Simulation summary

Au(001) bonded to YF3(001) (β-YF3 type); r2SCAN+rVV10 with HSE06 band edges; electron barrier 5.22 eV
LaSi/β-Ga2O3(001) metal-semiconductor junction; r2SCAN with HSE06 band edges (remark: this method failed its lab check); electron barrier -0.11 eV; hole barrier 4.30 eV
Fm-3m TaC(100) on P4mm BaTiO3(100); r2SCAN+rVV10 with HSE06 band edges (remark: this method failed a lab check: a barrier's change between two metals on one substrate); electron barrier 0.01 eV; hole barrier 3.28 eV
amorphous Al0.7Ta0.3O1.8 on GaN; r2SCAN with hybrid band edges (remark: a learned potential made the glass; this method failed a lab check: barrier for electrons); electron barrier 2.195 eV
amorphous Hf0.8Y0.2O1.38N0.35–4H-SiC interface; r2SCAN with hybrid band edges (remark: a learned potential made the glass; this method failed a lab check: barrier for electrons); electron barrier 0.44 eV
amorphous Ti0.6Ba0.4O1.6–GaN interface; r2SCAN with hybrid band edges (remark: a learned potential made the glass; this method failed a lab check: barrier for electrons); electron barrier 1.664 eV
ErAu2 on c-BN(001); r2SCAN with HSE06 band edges (remark: this method failed its lab check; 4f levels left out); electron barrier 3.04 eV; hole barrier 2.74 eV
VPt/AlN(000-1) metal-semiconductor junction; r2SCAN with HSE06 band edges (remark: this method failed its lab check); electron barrier 2.17 eV; hole barrier 3.44 eV
VIr3/N-terminated diamond(001) metal-semiconductor junction; r2SCAN with HSE06 band edges (remark: this method failed its lab check); electron barrier 3.22 eV; hole barrier 2.08 eV
Ir(001) on HfO2(100) (polar orthorhombic hafnia structure); r2SCAN+rVV10 with HSE06 band edges; electron barrier 2.62 eV
P4/mmm CoPt(100) on Pnma GeSe(001); r2SCAN+rVV10 with HSE06 band edges (remark: this method failed a lab check: a barrier's change between two metals on one substrate); electron barrier 0.96 eV; hole barrier 0.37 eV
Ir on InP(001); r2SCAN with HSE06 band edges (remark: this method failed a lab check: a barrier's change between two contacts on one III–V crystal; this method failed a lab check: a barrier's change between two nitrides or other such compounds on Si or Ge); electron barrier 0.59 eV; hole barrier 0.75 eV
TiPt8 on 4H-SiC(000-1); r2SCAN with HSE06 band edges (remark: this method failed its lab check); electron barrier 1.10 eV; hole barrier 2.04 eV
ML GeSe on a Pd(111) electrode; r2SCAN+rVV10 with HSE06 band edges (remark: this method failed a lab check: a barrier's change between two contacts, against spectra); electron barrier 0.877 eV; hole barrier 0.993 eV
YAg/InAs(001) metal-semiconductor junction; r2SCAN with HSE06 band edges (remark: this method failed its lab check); electron barrier -0.59 eV; hole barrier 0.84 eV
Hf(0001) on a rhombohedral Ga2O3(0001) substrate; r2SCAN+rVV10 with HSE06 band edges (remark: this method failed a lab check: a barrier's change between two metals on one substrate); electron barrier 0.21 eV; hole barrier 4.42 eV